Sn7Au2Ni4 in C2/m, monoclinic by HSE06 (remark: doubtful: it includes the strain energy of another functional's geometry) => formation energy -0.22 eV/atom
Cd3Hg4STe6 in Cm by PBEsol => formation energy -0.26 eV/atom
TiNb3Al12 in Im-3m by SCAN (remark: doubtful: it includes the strain energy of another functional's geometry) => formation energy -0.34 eV/atom
Sn3GeC4 in Cm, monoclinic by r2SCAN => formation energy 0.72 eV/atom
Au8In in I4/mmm by r2SCAN => formation energy -0.06 eV/atom
InNbO3 in R-3 by SevenNet-0 (machine-learned potential) (remark: doubtful: it includes the strain energy of another functional's geometry) => formation energy -2.03 eV/atom
Ni3Sn-type La3Al in P63/mmc by HSE06 (remark: doubtful: it includes the strain energy of another functional's geometry) => formation energy -0.26 eV/atom
CuSc2S in Cmcm, orthorhombic by HSE06 (remark: doubtful: it includes the strain energy of another functional's geometry) => formation energy -1.17 eV/atom